Computed values

At the r2SCAN+rVV10 level, Se1 Te3 Ti1 Zr1 [Pm] (remark: doubtful: it includes the strain energy of another functional's geometry) shows an enthalpy of formation of -1.04 eV/atom. According to GGA-PBEsol, Au1 Ca1 Cu1 Sn2 [P2/c] (superlattice with a 2 + 2 repeat) has an enthalpy of formation of -0.43 eV/atom. According to HSE, Ag4SiGeS2Te4 [Cm] (1 + 1 superlattice) has an enthalpy of formation of -0.20 eV/atom. At the PET-OMAD-S+D3(BJ) (machine-learned potential) level, Bi1 In1 Se1 Te1 [R-3m] (superlattice with a 2 + 2 repeat) (remark: doubtful: it relaxed to a cell whose proportions differ from the given one's by over 8%) shows an enthalpy of formation of -0.29 eV/atom. According to LDA, Cd1 In1 Na1 S3 [Cm] (remark: doubtful: it includes the strain energy of another functional's geometry) has an enthalpy of formation of -0.86 eV/atom. According to r²SCAN, ZrMnZn3Cu [R3m] has an enthalpy of formation of -0.20 eV/atom. At the r²SCAN level, As1 Rb1 Zn1 [P63/mmc] shows an enthalpy of formation of -0.58 eV/atom. At the SOGGA level, CoPdSi2 [P21/m] (1 + 1 superlattice) shows an enthalpy of formation of -0.69 eV/atom. At the GGA-PBEsol level, Ge1 Ir3 Si1 [P2/c] (superlattice with a 2 + 2 repeat) shows an enthalpy of formation of -0.40 eV/atom. According to r²SCAN, Cu2 Gd1 [Imma] has an enthalpy of formation of -0.20 eV/atom. At the r²SCAN level, Al2 Co1 Cu1 Pt1 [Pmm2] (superlattice with a 1 + 1 repeat) shows an enthalpy of formation of -0.34 eV/atom. At the r²SCAN level, Mo1 Ti4 [I4/m] shows an enthalpy of formation of -0.03 eV/atom. According to GGA-PBEsol, Co1 Mo1 Ti1 W1 [Imm2] has an enthalpy of formation of 0.00 eV/atom. At the GGA-PBEsol level, Cd4 S1 Se1 Te2 [I-4] shows an enthalpy of formation of -0.48 eV/atom. At the PET-MAD-S 1.6+D3(BJ) (machine-learned potential) level, Br4 Cl4 Ti1 Zr1 [P2] (superlattice with a 1 + 1 repeat) shows an enthalpy of formation of -1.86 eV/atom. According to HSE, Au3 Ca1 Ga1 [I4mm] (remark: doubtful: it includes the strain energy of another functional's geometry) has an enthalpy of formation of -0.48 eV/atom.